Calculated properties

Within GGA-PBEsol, the band of the umbrella of CH3 bonded to Al (2 modes per cell) at the reacting site after the step O-SiMe3* + AlMe3 → O-AlMe2* + SiMe4 (earlier: SiMe3(NMe2) binds at O-H and loses NMe2 as HNMe2) on hydroxylated α-Al2O3(0001), with 15.3 bridging OH per nm² (1.4 nm² cell) (remark: such values missed their lab check in r2SCAN+rVV10; the product may have lower forms) is found to have a harmonic wavenumber (intensity-weighted mean) of 1160 cm-1.
Within rev-vdW-DF2, the band of the twist of CH2 bonded to C and Zn (mixed with the rock of CH3 bonded to C; one mode per cell) at the reacting site after the step Hf-O-H* + ZnEt2 → Hf-O-ZnEt* + C2H6 (earlier: HfCl4 binds at O-H and loses Cl as HCl, then H2O replaces the grafted group's Cl with OH, releasing HCl (three times)) on (101)-oriented alpha-cristobalite SiO2 with 4.9 Q3 Si-OH surface sites per nm² (1.6 nm² cell) (remark: such values missed their lab check in r2SCAN+rVV10; the product may have lower forms) is found to have a harmonic wavenumber of 1212 cm-1.
The band of the symmetric N-H stretch of weakly hydrogen-bonded NH2 bonded to Si (3 modes per cell) at the reacting site before the step N-H* + Ru(EtCp)(dmpd) → N-Ru(EtCp)* + Hdmpd (dmpd = 2,4-dimethylpentadienyl) on β-Si3N4(0001) with 6.0 NH2 and 6.0 NH per nm² (1.5 nm² cell) was studied in r²SCAN+rVV10 (remark: such values missed their lab check in r2SCAN+rVV10), where its harmonic wavenumber (intensity-weighted mean) equals 3498 cm-1 and its harmonic wavenumber with D in place of H equals 2529 cm-1.
The band of the antisymmetric W-F stretch of F bonded to W (the higher in wavenumber of 2 such; one mode per cell) at the reacting site before the step O-WF5* + H2O → O-WF4(OH)* + HF (earlier: WF6 binds at O-H and loses F as HF) on amorphous InGaZnO4 with 6.9 OH/nm² (1.2 nm² cell) was studied in r²SCAN+rVV10 (remark: such values missed their lab check in r2SCAN+rVV10; one small patch, and a learned potential made the glass; less sure, as it couples to atoms that were held), where its harmonic wavenumber equals 592 cm-1 and its harmonic wavenumber with D in place of H equals 589 cm-1.
Within r²SCAN+rVV10, the band of the rock of CH3 bonded to C (mixed with the twist of CH2 bonded to C and Zn; the highest in wavenumber of 4 such; one mode per cell) at the reacting site before the step ZnEt* → Zn* + Et* (earlier: ZnEt2 dissociates at its bond to Et) on bare Ru(0001) (1.0 nm² cell) (remark: such values missed their lab check in r2SCAN+rVV10) is found to have a harmonic wavenumber of 1238 cm-1 and a harmonic wavenumber with D in place of H of 972 cm-1.
Within r²SCAN, Be on Ga's site next to interstitial Be in wurtzite GaN (space group P63mc) (charge +1, Cs symmetry, local vibrational mode: the highest of 10, shared by the defect's Be and Be) is found to have a harmonic wavenumber of 1063 cm-1 and a harmonic wavenumber (¹⁵N in place of ¹⁴N at an N 1.59 Å from the defect's Be) of 1057 cm-1.
Within GGA-PBEsol, the band of the antisymmetric Hf-N stretch of N bonded to two C and Hf (mixed with the rock of CH3 bonded to C; one mode per cell) at the reacting site after the step Si-H* + Hf(NEtMe)4 → Si-Hf(NEtMe)3* + HNEtMe on (111) face of silicon with one hydrogen atom chemisorbed on each outermost atom (1.2 nm² cell) (remark: the product may have lower forms) is found to have a harmonic wavenumber of 569 cm-1.
The band of the O-H stretch of hydrogen-bonded OH bonded to two Hf (the lower in wavenumber of 2 such; one mode per cell) at the reacting site after the step O-HfCl3* + H2O → O-HfCl2(OH)* + HCl (earlier: HfCl4 binds at O-H and loses Cl as HCl) on amorphous HfO2 with 6.7 OH per nm² (1.2 nm² cell) was studied in rev-vdW-DF2 (remark: such values missed their lab check in r2SCAN+rVV10; one small patch, and a learned potential made the glass; the product may have lower forms), where its harmonic wavenumber equals 2503 cm-1.